DFT results

elementary step Ti(C2H5)(CH3)Cl2* + * → Ti(C2H4)(CH3)Cl2* + H* on Al3Ti(110) with Al termination
functional: r2SCAN+rVV10//rev-vdW-DF2
remark: this method puts whole depositions too far uphill
reaction energy with each species adsorbed separately: 0.35 eV

SiO2 on Si(110), Si atom (bonded to 4 O at 1.58 to 1.74 Å; 2.3 Å from the defect's centre; 3.3 Å into the amorphous SiO2 from the interface) at interstitial H (charge +1; 4.3 Å into the amorphous SiO2 from the interface) in a stack
functional: HSE06 ΔSCF
remark: atoms' shifts narrowly missed their lab check; one small model of the interface; the frozen core made Si's shifts 12% too large in test molecules
Si 2p BE shift vs. the same atom without the defect: 1.59 eV

Nb4N3 (space group I4/mmm, no. 139), ruthenium interstitial (Ru_i)
functional: r2SCAN
q_Bader(Ru): -1.23 e
Ru site moment, m(Ru): 0.0 μB
Ω_rel: 16.0 Å³
shortest Ru-Nb interatomic distance: 2.30 angstrom

Ir(111), with a quarter layer of O in fcc hollows (2×2), N atom (bonded to O, and to Ir of the surface) of intact adsorbed NO, coverage 0.98 per nm²
functional: RPBE ΔSCF on r2SCAN+rVV10 geometries
remark: not checked against measurements
ΔBE(N 1s) vs. N bonded to 3 H in gas-phase NH3, after adding the work function Φ of the adsorbate-free surface: 0.58 eV

N occupying the oxygen site in amorphous 2:1:3 In-Ga-Zn oxide, at an O site with original Zn–O bonds of 1.98 and 2.08 Å and In–O bonds of 2.17 and 2.22 Å, E_F at the CBM, referenced to ½N2 and ½O2
functional: HISS
remark: a learned potential made the glass; not checked against measurements, and a related check on crystals missed; a single hole may be bound too weakly; one site in one model
E_form, charge state 0: 4.99 eV

bare Mo(110) slab, reaction Ru(EtCp)2 → C14H17Ru* + H* (by C-H scission; Ru(EtCp)2 = bis(ethylcyclopentadienyl)ruthenium) at a full inhibitor layer of 3-hexyne (bound by hexyne → C6H9* + ½ H2; 3.3 per nm²), 1.54 nm² supercell, gas pressure 10 Pa
functional: transition-state theory on rev-vdW-DF2//r2SCAN+rVV10
remark: not checked against measurements; an unconfirmed saddle; assumes that the H is carried off; the inhibitors move aside, over an unknown barrier; with estimated vibrations
log10 of the net rate per site in s⁻¹ at 150 °C, ignoring competing reactions: -15.9
log10 of the net rate per site in s⁻¹ at 250 °C, ignoring competing reactions: -13.2
log10 of the net rate per site in s⁻¹ at 350 °C, ignoring competing reactions: -11.2

the gas-phase reaction vtms → Si(CH3)2(CHCH2) + CH3, vtms: vinyltrimethylsilane, SiC5H12
functional: a collision-limit estimate on ωB97M-V//PBE0-D3(BJ) with Lindemann falloff
remark: not checked against measurements
log10(k_max / s⁻¹) at 300 °C in 100 Pa N2, with k_max an upper bound on the rate constant: -16.4

reaction AlH(Me-amd)* → Al(Me-amd)* + H* on Al-terminated RuAl(100), Me-amd: N,N'-dimethylacetamidinate
functional: harmonic transition-state theory on RPBE//rev-vdW-DF2
log10 of the forward rate constant in s⁻¹ at 200 °C: 4.1
log10 of the forward rate constant in s⁻¹ at 300 °C: 5.7
log10 of the forward rate constant in s⁻¹ at 400 °C: 6.9
common logarithm of the rate constant of the back reaction in s⁻¹ per site, at 300 °C and unit coverages: 10.5

non-crystalline In-Zn oxide of metal composition In:Zn = 1:3, O atom (bonded to 2 In and 2 Zn; 2.97 Å from the defect) at an O vacancy holding one H (charge +1; as H on metal; the missing O was bonded to 2 In and 2 Zn; nearest metals In at 2.1 Å, Zn at 2.2 Å, In at 2.5 Å, Zn at 2.7 Å and Zn at 2.7 Å)
functional: LAK on r2SCAN geometries
remark: such values missed their lab check; a learned potential made the glass
C_Q(¹⁷O): 1.90 MHz

amorphous SiBCN with 8% H (modelled as Si28B24N54C8H10), one He atom, at one cell's bottleneck, in a ring of 4 Si, 5 B and 9 N atoms, centred 1.82 Å from the nearest atom of the undisturbed glass, closest contact He to H 1.91 Å
functional: r2SCAN on r2SCAN+rVV10 geometries
remark: not checked against measurements; the glass is a bond-switching model
activation energy for permeation, from the gas phase to the top of the easiest path through the glass: 0.15 eV
E_a for diffusion (highest transition state on the easiest route through the glass vs. the most stable site): 0.15 eV

low-density a-InGaZnO4 model with ρ = 5.24 g·cm⁻³, O atom (bonded to 3 In at 2.02 to 2.10 Å), pristine, quenched model 4
functional: HSE06 on r2SCAN geometries
remark: such values missed their lab check; a learned potential made the glass
C_Q(¹⁷O): 5.04 MHz

HfO2(001) (monoclinic phase, bare surface), etch step *HfF2 + HF(g) → *HfF2-F + H (on 1 O) (HF splitting its H-F bond; once the site has reacted with 2 HF), periodic surface cell, 1.06 nm² in area
functional: r2SCAN+rVV10
remark: the saddle covers only a later part of the step; the saddle may be that of another motion; the surface is metastable, as it has a lower form
Hf-F separation at the saddle point (bond formed in the reaction): 2.21 angstrom
r(F-H) at the TS, bond broken: 1.63 angstrom
minimum possible magnitude of the TS imaginary frequency: 157 cm-1

interfacial Al in the Cu(111)/Si3N4(0001) coincidence interface (beta polymorph of Si3N4), interfacial solute density of one atom per 0.50 nm², 9:1 surface cells in coincidence at 0°, Si3N4 side strained by -0.3% and -0.3%
functional: r2SCAN
remark: this method missed its lab check; an idealized interface, with no sites tried inside the Si3N4; may not be fully relaxed; the conductor would break within itself first; the fracture surfaces are metastable; includes a transfer of charge that parted faces wouldn't have
Rice-Wang ΔW_sep per solute, solute retained on the cleaved Si3N4 surface (< 0 embrittling): 0.13 eV
change in work of separation per unit area, solute on the Si3N4 fracture surface: 0.04 J m-2

an isolated pair of neutral In and Bi atoms, lowest electronic state found, relative to the separate atoms
functional: scalar-relativistic LDA
remark: not checked against measurements
E_int at R = 0.9 Å: 554.6 eV
E_int at R = 1 Å: 351.4 eV
E_int at R = 1.1 Å: 223.4 eV

α-cristobalite SiO2(101) terminated by 4.9 non-geminal single silanol groups per nm², reaction O-Mo(NtBu)2(NMe2)* + H2S → O-Mo(NtBu)2(SH)* + HNMe2 (co-reactant's ligand exchange; following O-H* + Mo(NtBu)2(NMe2)2 → O-Mo(NtBu)2(NMe2)* + HNMe2; the grafted Mo is bonded to one O of the surface), slab model with a 1.63 nm² lateral cell
functional: transition-state theory on rev-vdW-DF2//r2SCAN+rVV10
remark: r2SCAN+rVV10 missed its lab check on barriers; the products lie above the transition state
log10 of the rate constant in s⁻¹ from an intermediate at 300 °C: 7.3
log10 of the rate constant in s⁻¹ from an intermediate at 400 °C: 8.0

Ti on Mo's site beside an adatom of H in free-standing monolayer 2H-MoSe2
functional: r2SCAN+rVV10
lowest-energy charge state for a mid-gap Fermi level: -1 e

amorphous Ta2O5 with 4.7 OH per nm², dicarbonyl(cyclopentadienyl)(ethyl)ruthenium adsorbed, 1.27 nm² cell
functional: r2SCAN+rVV10
remark: one patch of a glass that a learned potential made; the slab has a lower form
Δμ_z of the cell on adsorption, with z along the outward normal and positive meaning positive end outward: -0.42 e Å
ZPVE contribution to the adsorption energy: 0.04 eV
harmonic adsorption entropy at 250 °C and 1 bar: -199 J/(mol K)

Co(CO)3(NO) adsorbed on a silicon-terminated CoSi2(111) slab precovered with 2.7 oxygen atoms per nm², slab area 1.12 × 10⁻¹⁴ cm² per cell
functional: optB88-vdW//rev-vdW-DF2
remark: the same calculation in rev-vdW-DF2 missed its lab check on clean surfaces; the surface itself rearranges
chemisorption or physisorption energy (negative if bound): -0.66 eV
coverage-induced change in adsorption energy from the clean surface (positive if weaker): -0.14 eV

bare Ru(0001) slab, reaction HfCl4 → HfCl3* + Cl* at a full inhibitor layer of 1-hexyne (bound by BuCCH → C6H9* + ½ H2; 6.3 per nm²), less one molecule per cell,, 1.57 nm² of surface per supercell
functional: rev-vdW-DF2//r2SCAN+rVV10
remark: not checked against measurements; from a constrained structure, not a true saddle; the top may be a constrained point on the way into the layer
saddle-point energy relative to the isolated reactants: 1.03 eV
ΔE‡ (from the adsorbed state): 1.35 eV
shift of the transition-state energy by the inhibitor, inhibited less uninhibited surface, each at its best site: 3.36 eV

NiAl (CsCl prototype), Σ5 (310)[001] symmetric tilt GB, P on Ni site, 1 solute atom per 0.78 nm²
functional: PBEsol
remark: not checked against measurements; the solute relaxes over 1 Å off that site
solute segregation energy to the energetically preferred site from a substitutional site in bulk NiAl (negative if bound): -1.93 eV

isolated neutral Y–La atom pair, lowest-energy electronic state found
functional: scalar-relativistic r2SCAN
ΔE from the lowest to the next-lowest electronic configuration found at R = 0.45 Å: 0.51 eV
ΔE from the lowest to the next-lowest electronic configuration found at R = 0.5 Å: 0.91 eV
ΔE from the lowest to the next-lowest electronic configuration found at R = 0.6 Å: 0.95 eV
ΔE from the lowest to the next-lowest electronic configuration found at R = 0.7 Å: 0.24 eV
ΔE from the lowest to the next-lowest electronic configuration found at R = 0.9 Å: 0.20 eV
ΔE from the lowest to the next-lowest electronic configuration found at R = 1 Å: 0.19 eV

reaction Ru(Me-amd)* + H* → Ru* + HMe-amd* on Ru/Si-terminated CsCl-type RuSi(110), HMe-amd: N,N'-dimethylacetamidine, Me-amd: N,N'-dimethylacetamidinate
functional: rev-vdW-DF2
remark: this method puts whole depositions too far uphill
reaction energy with each species adsorbed separately: 0.59 eV

MoOCl4 on the 2×1 reconstructed Si(100) surface terminated by one Cl per dimer atom, undissociated, 0.85 molecules/nm²
functional: r2SCAN+rVV10
remark: not checked against measurements; the gap nearly closes, so it's sensitive to the cell and method
E_slab+ads − E_slab − E_ads,free: -0.46 eV

gaseous Cu(CO), name: carbonylcopper
functional: binary-encounter-Bethe (BEB) theory on Hartree-Fock orbitals with an ωB97M-V threshold
remark: not checked against measurements; Hartree-Fock's electronic state may differ from DFT's
maximum total ionisation cross section by electron impact: 6.02 Å²
electron energy at the ionization cross section maximum: 89 eV